Computed values

Formula	Space group	Case	Functional	Remark	Result
ordered PbZr0.5Ti0.5O3	P4mm, #99	-2% isotropic strain within the (001) plane	HSE	-	calculated minimum direct band gap 3.832 eV
ScBN2	Amm2	on the lattice of AlBN2	DFT-LDA	-	average DOS within approximately ±0.2 eV of the Fermi level 0.146 states/eV per atom
InCuPtSn	F-43m, #216	-	SevenNet-l3i5 (machine-learned potential)	without LO-TO splitting	top zone-centre optical mode 128 cm-1
ScBi2FeO6	R3, #146	-	r²SCAN+rVV10	not the ground state; doubtful	harmonic mean of the directional hole effective masses 1.612 m_e